Calculated properties

* reaction chd* → cyclo[CH2CHCHCHCHCH]* + H* on Rh(111) precovered with 1.3 hfac per nm², 1.57 nm² cell, chd: 1,3-cyclohexadiene, hfac: hexafluoroacetylacetonate: r²SCAN+rVV10//rev-vdW-DF2 (remark: the same calculation in rev-vdW-DF2 missed its lab check on clean surfaces' barriers; any barrier to entering the layer is left out; the slab's lower magnetic state isn't used) apparent activation energy relative to the gas-phase reactant -2.81 eV
* reaction N2H4* → 2 NH2* on Ru(10-15) precovered with 1.2 dmpd per nm², 1.69 nm² cell, dmpd: 2,4-dimethylpentadienyl: r²SCAN+rVV10//rev-vdW-DF2 (remark: the same calculation in rev-vdW-DF2 missed its lab check on clean surfaces' barriers; any barrier to entering the layer is left out) apparent activation energy relative to the gas-phase reactant -1.28 eV